DFT results

We ran PBE0-D3(BJ) on the gas-phase reaction AlH2(NMe2) → AlH(NMe2) + H and found that its Al-H distance to the leaving ligand in the reactant is 1.583 Å, its total Wiberg-Mayer bond order to the leaving ligand is 0.92, its relaxed force constant of the bond that breaks is 213 N/m, its Bader charge on the leaving ligand in the reactant is -0.74 e and its electronic dissociation energy to unrelaxed fragments is 353 kJ/mol.
We ran PBE0-D3(BJ) on the gas-phase reaction AlH3 → AlH2 + H and found that its Al-H distance to the leaving ligand in the reactant is 1.584 Å, its total Wiberg-Mayer bond order to the leaving ligand is 0.93, its relaxed force constant of the bond that breaks is 212 N/m, its Bader charge on the leaving ligand in the reactant is -0.74 e and its electronic dissociation energy to unrelaxed fragments is 349 kJ/mol.